{"compound": "C5Ca4Ni3", "space_group": "C2/m, monoclinic", "method": "r²SCAN, for the best-conducting or the mean polarisation", "remark": "above a zero of ε1 at 0.47 eV that is too damped to count", "energy of the lowest plasmon for the best-conducting or the mean polarisation [eV]": 11.17}
{"compound": "LaNiSi2", "space_group": "Cmcm, orthorhombic", "method": "r²SCAN, from the Fermi surface", "mean plasma frequency [eV]": 4.29}
{"compound": "cubic pyrochlore cadmium pyroniobate", "method": "HSE06", "formation energy [eV/atom]": -2.2}
{"compound": "Te2V3", "space_group": "I4/mmm, tetragonal", "system": "(001) surface plane", "method": "r²SCAN+rVV10", "surface energy [J/m2]": 0.2}
{"compound": "Zr4N", "space_group": "P-3m1", "method": "r²SCAN", "shear modulus [GPa]": 41, "Young's modulus [GPa]": 110}
{"compound": "momoiite (Mn3O12Si3V2)", "method": "r²SCAN+U", "formation energy [eV/atom]": -2.7}
{"compound": "AgO8ScW2", "space_group": "C2/m, monoclinic", "method": "r²SCAN with independent particles and HSE06's gap, at long wavelengths", "long-wave birefringence by independent particles": 0.052, "long-wave refractive index by independent particles": 2.21}
{"compound": "Fe7N2Pt", "space_group": "P4/mmm, tetragonal", "method": "r²SCAN", "bulk modulus [GPa]": 207}
{"compound": "CsNb2S4", "space_group": "Pnnm, orthorhombic", "method": "r²SCAN+rVV10", "bulk modulus [GPa]": 54}
{"compound": "Mg3Te4Zn", "space_group": "P-43m, cubic", "method": "r²SCAN+rVV10", "volume [Å³/atom]": 32}
{"compound": "BiNdO6Sr2", "space_group": "P21/c, monoclinic", "method": "HSE06", "formation energy [eV/atom]": -2.4}
{"compound": "Gd3MgO", "space_group": "Pm-3m, cubic", "method": "r²SCAN", "volume [Å³/atom]": 23}